[r²SCAN+rVV10] a single Ru adatom on Cu(111) with Pb in a quarter of its top layer (remark: the adatom is metastable, as it's lower once it enters or rearranges the surface; functionals disagree on its spin; the added element's arrangement is assumed): energy change on exchange with a surface atom = -0.746 eV
[r²SCAN+rVV10] isolated Mo adatom on Mo(110) with in-surface Sb at a concentration of 1/4 ML (remark: the added element's arrangement is assumed): energy change on exchange with a surface atom = -2.638 eV